DFT results

Sr2IrZn3Ga4 in P-4m2 by r2SCAN -> ε_1 at 633 nm -14, ε″(633 nm) 13
MgAu2Zn in I-4m2 by r2SCAN -> ε_1 at 633 nm -19, ε″(633 nm) 19
YCuSn2 in P4/nmm by r2SCAN -> ε_1 at 633 nm -7.7, ε″(633 nm) 9.4
EuSn in #63 by r2SCAN -> ε_1 at 633 nm 10, ε″(633 nm) 12
Ba3GaAlGe2 in Imm2 by r2SCAN -> ε_1 at 633 nm 8.1, ε″(633 nm) 15
Ni2RuIr in I-4m2 by r2SCAN -> ε_1 at 633 nm -26, ε″(633 nm) 53
La2YScS4 in #10 by r2SCAN -> ε_1 at 633 nm -4.1, ε″(633 nm) 2.2
ZrNi2Au in #119 by r2SCAN -> ε_1 at 633 nm 17, ε″(633 nm) 28